First-principles data

- gaseous AlMe3(PMe3), name: trimethyl(trimethylphosphine)aluminium: ωB97X-D3(BJ) zero-point energy correction 6.040 eV
- gaseous Nb(SiH3)Cl4, name: tetrachloro(silyl)niobium: ωB97X-D3(BJ) zero-point energy correction 0.843 eV
- gaseous AlCl2(NSi2H6)⁺, doublet, cation of: dichloro(disilylamido)aluminium: ωB97X-D3(BJ) zero-point energy correction 1.625 eV
- gaseous [(Al(NMe2)3)2]⁺, doublet, rearranged, cation of: tris(dimethylamido)aluminium dimer: ωB97X-D3(BJ) zero-point energy correction 13.737 eV
- gaseous MoCpH(CO)3⁻, doublet, rearranged, anion of: tricarbonyl(cyclopentadienyl)hydridomolybdenum: ωB97X-D3(BJ) zero-point energy correction 3.229 eV
- gaseous Si(OH)(OMe)2⁻, singlet, anion of: hydroxodimethoxosilicon: ωB97X-D3(BJ) zero-point energy correction 2.655 eV
- gaseous TaCl3(NH2)⁻, singlet, anion of: amidotrichlorotantalum: ωB97X-D3(BJ) zero-point energy correction 0.774 eV, lowest harmonic vibrational wavenumber 50 cm⁻¹, highest harmonic frequency 3696 cm⁻¹
- gaseous Te(iPr)Cl, name: chloro(isopropyl)tellurium: ωB97X-D3(BJ) zero-point energy correction 2.599 eV